Compound & System & Method & Minimum bond distance r$_{min}$(Rh–Rh) [Å] & Largest bond length d(Rh–Rh) [Å] & Shortest Rh–C bond length to the adsorbate [Å] & Distance from Rh to its farthest bonded C neighbour in the adsorbate [Å] \\
\hline
clean Rh(111) surface & surface Rh atom (bonded to 9 Rh, and to 2 C of the adsorbate; 0.2 Å above the adsorbate-free surface's top heavy atom) beside intact adsorbed acetylacetone (enol), coverage = 1.01/nm2 & r2SCAN+rVV10 & 2.64 & 2.83 & 2.12 & 2.17 \\